We ran LAK on r²SCAN geometries on an In atom (neighbours O at 2.02, 2.06, 2.15, 2.15 and 2.34 Å; nearest metal Ga at 3.11 Å; 4.47 Å from the defect) at an O vacancy (charge +1; the missing O was bonded to 1 Ga and 3 Zn; nearest metals Ga at 1.8 Å, Zn at 2.5 Å, Zn at 2.5 Å, Zn at 2.7 Å and Zn at 3.7 Å) in InGaZnO₄ in a low-density amorphous state at 5.24 g/cm³ (remark: not checked against measurements; a learned potential made the glass; the isotropic part lacks core polarization; this form is never the stable one in HSE06) and found that its isotropic hyperfine constant A_iso of ¹¹⁵In is 58.6 MHz, its ¹¹⁵In HFCC (smallest-magnitude principal component) is 54.8 MHz, its principal hyperfine parameter Aii of ¹¹⁵In (second largest in magnitude) is 55.4 MHz and its strongest principal hyperfine coupling to the indium-115 nucleus is 65.7 MHz.